Computed values

Si2Te, neutral Si vacancy (next to 2 Si and 2 Te) in a sheet, 24-atom cell, Si-rich by r²SCAN+SOC (remark: doubtful: it includes the strain energy of another functional's geometry) => defect formation energy 1.11 eV
cubic Sr$_{8}$N$_{4}$O (space group F$\bar{4}$3m, No. 216) by DFT (PBEsol) => lowest optical phonon frequency at Γ (imaginary shown as negative) 81.80 cm-1